Crystal	Space group	Case	Functional	Remark	Result	measured
CaAu2Cd5	Immm, no. 71	(121) surface	DFT-r2SCAN	-	work function 3.84 eV	-
Mn6Co6Ga3Ge	R3m, no. 160	(11-23) surface	DFT-r2SCAN	-	surface energy 2.06 J/m²	-
TaNb3Ni2	Fmm2, no. 42	(012) surface, without spin polarization	DFT-r2SCAN	-	surface energy 2.75 J/m²	-
TaTc	Pm-3m, no. 221	-	DFT-r2SCAN	-	magnetic moment 0.00 μB per atom	-
Ba(ClO3)2·H2O	C2/c, no. 15	-	the RPA on formation and cohesion (on r2SCAN's orbitals)	-	formation energy by the RPA -0.85 eV per atom; cohesive energy by the RPA 3.01 eV per atom	formation enthalpy -1048 kJ/mol for Ba(ClO3)2(H2O) (monoclinic)
Ga(SH)S	Pna2_1, no. 33	(210) surface	DFT-r2SCAN	-	ionization energy 6.38 eV	-
Ir3Si	I4/mcm, no. 140	(112) surface	DFT-r2SCAN	-	surface energy 2.72 J/m²	-
SrZrN2	I4_1/amd, no. 141	-	DFT-r2SCAN	-	density 5.82 g/cm³; energy above competing phases 212 meV/atom; cohesive energy 5.62 eV/atom	-
BIT	I4/mmm, no. 139	-	DFT-HSE06	-	computed band gap 2.84 eV	Bi4Ti3O12 (phase not stated): band gap 2.9 eV
SrMg2Sb2	P-3m1, no. 164	-	derived from diffusion Monte Carlo on cohesion (with LDA's fixed nodes) and from the RPA on formation and cohesion (on r2SCAN's orbitals)	-	shortfall of the RPA's cohesive energy 0.03 eV per atom	-
Ba2Ti6O13	C2/m, no. 12	(401) surface	DFT-r2SCAN	-	surface energy 0.91 J/m²	-
hexagonal InGaO3	P6_3/mmc, no. 194	-	DFT-r2SCAN	-	magnetic moment 0.00 μB per atom	-
(HPOCl3)(AsF6)	Pnma, no. 62	-	diffusion Monte Carlo on cohesion (with LDA's fixed nodes, against r2SCAN+rVV10)	-	correction by diffusion Monte Carlo to the cohesive energy -0.10 eV per atom	-
YCdIn	P-3m1, no. 164	-	DFT-r2SCAN	-	density 6.94 g/cm³; energy above competing phases 45 meV/atom; states at Fermi level 0.19 per eV per atom	-
Ruddlesden–Popper Sr3V2O7	-	-	DFT-r2SCAN	the magnetic order is undecided	largest atomic moment 0.81 μB; magnetisation 0.16 T; lead of parallel spins over the best other order 0.0 meV per magnetic atom	-
In2Ru2O7	Fd-3m, no. 227	-	DFT-r2SCAN	-	formation energy -1.44 eV per atom	-
Gd2SCl4	C2/c, no. 15	-	r2SCAN+rVV10	the magnetic order is undecided	largest atomic moment 6.97 μB; magnetisation 0.00 T; lead of parallel spins over the best other order -1 meV per magnetic atom	-
Ti4SiC2	Cmcm, no. 63	(130) surface	DFT-r2SCAN	-	surface energy 1.96 J/m²	-
Ti2Ge	I4/mcm, no. 140	(112) surface	DFT-r2SCAN	-	work function 3.79 eV	-
tetragonal iron hemiboride	I4/mcm, no. 140	(103) surface	DFT-r2SCAN	-	work function 4.41 eV	Fe2B (I4/mcm): work function 3.3 eV
Zr2Se3S3	Pm, no. 6	-	r2SCAN+rVV10	-	volume 22.4 Å³ per atom	-
Pb3TiO5	Pmmn, no. 59	-	HSE06+D3	-	bulk modulus in HSE06 51 GPa; shear modulus in HSE06 28 GPa; Young's modulus in HSE06 72 GPa	-
NbZn2Ga	P4/mmm, no. 123	-	DFT-r2SCAN	-	magnetic moment 0.00 μB per atom	-
Mn2Al3	P4_132, no. 213	-	DFT-r2SCAN	-	magnetic moment 0.00 μB per atom	-